Computed values

compound, symmetry, system, method, work function φ [eV], lab value
barium zinc oxide Ba4ZnO, Cmcm, (310) surface, DFT-r2SCAN, 2.33, -
intermetallic Cu3Au2(110), I4/mmm, -, r²SCAN+rVV10, 5.01, -
CrB-type niobium monoboride(131), -, -, DFT-r2SCAN, 3.50, NbB (Cmcm): work function 3.58 eV (extrapolated to 0 K from linear high-temperature dependence)
rhenium boride Re3B4, P6_3/mmc, (10-10) surface, DFT-PBEsol, 5.01, -
intermetallic WNiPd(012), Pmmn, non-spin-polarized, DFT-r2SCAN, 4.66, -
lanthanum germanide La3Ge2, R-3, (10-11) surface, DFT-r2SCAN, 2.73, -
scandium nickel arsenide ScNi4As2, P4_2/mnm, "(201) surface, non-spin-polarized", DFT-r2SCAN, 4.45, -
intermetallic Ti3Co4Ga(0001), R-3m, -, DFT-r2SCAN, 4.60, -
CuIn2Sn2, P4bm, (310) surface, DFT-r2SCAN, 4.09, -
intermetallic RePt3(10-14), R-3m, -, r²SCAN+rVV10, 5.52, -
platinum germanide Pt11Ge6, C222, (041) surface, DFT-r2SCAN, 5.04, -
Ti2BN(011), Pmma, -, DFT-r2SCAN, 3.47, -
rubidium lanthanum telluride RbLa2Te3, P6_3/mmc, (10-10) surface, r²SCAN+rVV10, 2.57, -
gallium hafnium nitride Ga2Hf5N3, R-3m, (01-12) surface, DFT-r2SCAN, 3.43, -
intermetallic ScFeOs2Al2(20-21), P-3m1, -, DFT-r2SCAN, 3.53, -
intermetallic MgIn2(001), I4/mmm, -, r²SCAN+rVV10, 4.41, -